Task: estimate the transition-state theory on RPBE//r²SCAN+rVV10 result for the reaction Sn-O-H* + Ti(OMe)4 → Sn-O-Ti(OMe)3* + MeOH (next cycle's ligand exchange; following O-H* + SnCl4 → O-SnCl3* + HCl and then O-SnCl3* + H2O → O-SnCl2(OH)* + HCl and then O-SnCl2(OH)* + H2O → O-SnCl(OH)2* + HCl and then O-SnCl(OH)2* + H2O → O-Sn(OH)3* + HCl; the grafted Sn is bonded to one O and one OH of the surface) on α-cristobalite SiO2(101) surface with 4.9 single silanol groups/nm² (1.63 nm² cell) (remark: r2SCAN+rVV10 missed its lab check on barriers; a lower path may exist; other bonds change too; the starting surface has a lower form).
Answer: log10 of the rate constant of crossing the barrier in s⁻¹ (from the adsorbed state, 100 °C) 3.0, log10 of the rate constant of crossing the barrier in s⁻¹ (from the adsorbed state, 200 °C) 5.0, log10 of the rate constant of crossing the barrier in s⁻¹ (from the adsorbed state, 300 °C) 6.3 and log10 of the rate constant of crossing the barrier in s⁻¹ (from the adsorbed state, 400 °C) 7.2

Task: estimate the transition-state theory on RPBE//r²SCAN+rVV10 result for the etch step (*N)SnF3 + HCl(g) → *NH + SnClF3(g) (HCl breaking the last Sn-N back bond; once the site has reacted with 2 HF; Sn in place of the reacting Si atom; the site also has a dative bond to *NH; the site also has a dative bond to *NH2) on β-Si3N4(0001) with 6.0 NH2 and 6.0 NH per nm² (1.50 nm² cell) (remark: r2SCAN+rVV10 missed its lab check on barriers; a higher saddle may lie on the way; a proton is already shared or passed in the adsorbed state; the saddle covers only a later part of the step).
Answer: log10 of the rate constant of crossing the barrier in s⁻¹ (from the adsorbed state, 25 °C) -6.5, log10 of the rate constant of crossing the barrier in s⁻¹ (from the adsorbed state, 250 °C) 1.8 and log10 of the rate constant of crossing the barrier in s⁻¹ (from the adsorbed state, 600 °C) 6.2